Task: estimate the PBE0-D3(BJ) result for gaseous TiH(OMe)3.
Answer: permanent dipole moment 2.70 D, highest occupied molecular orbital eigenvalue, ε_HOMO -7.74 eV, calculated HOMO-LUMO energy gap 7.01 eV, E_ZPE 345.5 kJ mol⁻¹, S°(298 K) 454 J/(mol K) and harmonic ν̃ of the most intense IR band 1208 cm-1

Task: estimate the r2SCAN-D4//ωB97X-D3(BJ) result for gaseous Hf(OiPr) (name: isopropoxohafnium) (remark: not checked against measurements).
Answer: vertical ionization energy 6.10 eV and adiabatic ionization potential 5.93 eV